| formula | case | method | result |
|---|---|---|---|
| HfO2, tetragonal, S.G. P42/nmc, cation sites 12.5% Sc and 12.5% Nb | stress-free, one quasi-random Hf24Sc4Nb4O64 cell | r²SCAN+rVV10 | average AIM (Bader) charge of Sc 2.14 e; average AIM (Bader) charge of Hf 2.74 e; average AIM (Bader) charge of Nb 2.86 e; average AIM (Bader) charge of O -1.34 e |
| Ca and Ti co-doped wurtzite Al0.67Sc0.33N (2.08% and 2.08% of cation sites, respectively) | stress-free, one quasi-random Al30Sc16TiCaN48 cell | r²SCAN+rVV10 | mean Born effective charge of Al, ⊥ c 2.65 e; mean c-axis Born effective charge of Al 2.77 e; mean Born effective charge of Sc, ⊥ c 3.00 e; mean c-axis Born effective charge of Sc 3.27 e; mean Born effective charge of Ca, ⊥ c 2.14 e; mean c-axis Born effective charge of Ca 2.11 e |
| gaseous Hf(NMe2)(OMe) | name: (dimethylamido)(methoxo)hafnium | ωB97M-V//ωB97X-D3(BJ) | Hf 6s character of the orbital vacated on vertical ionization 64 %; Hf 5d character of the orbital vacated on vertical ionization 28 %; fraction of the orbital vacated by vertical ionization not spanned by the occupied free-atom shells 5 %; hole-orbital RMS radius (vertical ionisation) 1.9 Å |
| gaseous SiH(NHtBu) | name: (tert-butylamido)hydridosilicon | ωB97X-D3(BJ) | zero point energy (ZPE) 4.015 eV |